Calculated properties

InGa₂ (I4/mmm) | DFT-r2SCAN | Bader partial charge averaged over In sites 0.13 e | Bader partial charge averaged over Ga sites -0.07 e
MgPt₂In (P4/mmm) | DFT-r2SCAN | Bader partial charge averaged over Mg sites 1.64 e | Bader partial charge averaged over Pt sites -1.16 e | Bader partial charge averaged over In sites 0.69 e
LaScGa (Pnma) | DFT-r2SCAN | La 5d partial density of states at the Fermi level per eV per La atom 0.16 | La 4f partial density of states at the Fermi level per eV per La atom 0.015 | Sc 3d partial density of states at the Fermi level per eV per Sc atom 0.17 | Ga 4s partial density of states at the Fermi level per eV per Ga atom 0.002 | Ga 4p partial density of states at the Fermi level per eV per Ga atom 0.041
VMnFe₆ (Pm3̄) | DFT-r2SCAN | interband contribution to ε2 at 0.5 eV 44 | interband contribution to ε2 at 0.75 eV 36 | interband contribution to ε2 at 1 eV 37 | interband contribution to ε2 at 1.25 eV 37 | interband contribution to ε2 at 1.5 eV 43 | interband contribution to ε2 at 2 eV 30
C₁₄H₁₈N₄O₄S₂ (P1̄) | r2SCAN+rVV10 | energy above the convex hull 343 meV atom⁻¹ | cohesion energy 4.55 eV per atom | ρ 1.46 g/cm^3
NiPt5Se12 (C2/m) | DFT-HSE06 | calculated E_gap 0.13 eV
LiMn₂SbO₆ (R3) | r2SCAN+U | 3d-projected electron count per Mn site in the occupied bands 4.9 | occupied Mn 3d band center relative to the valence band maximum -3.74 eV | 5s-projected electron count per Sb site in the occupied bands 0.7 | occupied Sb 5s band center relative to the valence band maximum -9.01 eV | 5p-projected electron count per Sb site in the occupied bands 1.0 | occupied Sb 5p band center relative to the valence band maximum -5.83 eV
Tl₂NiMn₂O₆ (R3̄) | r2SCAN+U+rVV10 | modulus of the Ni atomic spin moment with SO coupling 1.62 μ_B | modulus of the Mn atomic spin moment with SO coupling 2.67 μ_B | total spin moment (SOC included) 4.00 μB per formula unit
SnSbSe₄ (C2/m) | r2SCAN+rVV10 | worst-axis ρ0λ 67.2 ×10⁻¹⁶ Ω m²
SrCaCuGe2Si (Fmmm) | DFT-r2SCAN | average interband ε₂ between 800 and 2500 nm 14
NpO₂(IO₃) (Pna2₁) | DFT-r2SCAN | 2p-projected electron count per O site in the occupied bands 4.6 | occupied O 2p band center relative to the valence band maximum -3.56 eV
FeP₂O₇ (P2₁) | r2SCAN+U | bulk modulus K 59 GPa
Zr₂CoRhAs₂ (Pm) | DFT-r2SCAN | volume per atom 17.5 Å3/atom
KCdPS4 (P21/m) | r2SCAN+rVV10 | conduction-band effective mass along b 0.43 m₀ | conduction-band effective mass at 14° from [101̄] 1.1 m₀ | conduction-band effective mass at 3° from [101] 3.8 m₀
Ge₃TeSe₂ (Cmc2₁) | r2SCAN+rVV10 | formation energy per atom -0.04 eV per atom
Ti₃NbIn₂ (P4/mmm) | DFT-r2SCAN | average Bader volume of Ti 13.2 Å³ | average Bader volume of Nb 21.4 Å³ | average Bader volume of In 25.1 Å³
Cr₂Ti₆O₁₅ (P1̄) | r2SCAN+U | shortest Ti–O distance 1.87 Å | shortest Cr–O distance 1.93 Å
spinel CuCr₂Te₄ | r2SCAN+rVV10 | shear elastic modulus 22.7 GPa | E-modulus 61.0 GPa | Poisson's ratio ν 0.34 | ρ 6.51 g/cm^3 | hydrostatic bulk modulus 65.1 GPa | universal anisotropy index (5G_V/GR + KV/KR − 6) 0.05 [experimental value: density = 6.67 g/cm³ (spinel)]
La₂Co₃ZnGe₄ (P4̄m2) | DFT-r2SCAN | largest on-site spin moment (sphere-integrated) 1.81 μ_B
Na₄AlCr₃O₈ (R3̄m) | r2SCAN+U | Vzz(Al) 0.68 ×10²¹ V/m² | EFG asymmetry parameter η at the Al site 0.01 | Al NQCC (absolute value) 2.41 MHz | highest ν_NQR(Al) 0.722 MHz | Vzz(Cr) 1.15 ×10²¹ V/m² | EFG asymmetry parameter η at the Cr site 0.28
HfRhPdAl (F-43m) | DFT-r2SCAN | bulk modulus K 186 GPa
C₉H₂₁CuIN₃ (P1̄) | r2SCAN+rVV10 | Bader partial charge averaged over N sites -1.24 e | Bader partial charge averaged over H sites 0.04 e | Bader partial charge averaged over Cu sites 0.45 e | Bader partial charge averaged over C sites 0.33 e | Bader partial charge averaged over I sites -0.48 e
La₆CoIn₂C (R3̄) | DFT-r2SCAN | interband contribution to ε2 at 0.5 eV 43 | interband contribution to ε2 at 0.75 eV 45 | interband contribution to ε2 at 1 eV 35 | interband contribution to ε2 at 1.25 eV 26 | interband contribution to ε2 at 1.5 eV 20 | interband contribution to ε2 at 2 eV 20
Co3Ge7 (Im-3m) | DFT-r2SCAN | D(EF) 0.17 per eV per atom